Compound & Space group & Method & Remark & m$_{e}$* [m_0] \\
\hline
Y$_{3}$Na$_{3}$Se$_{2}$S$_{4}$ & P$\bar{1}$ & r²SCAN & doubtful & 0.55 \\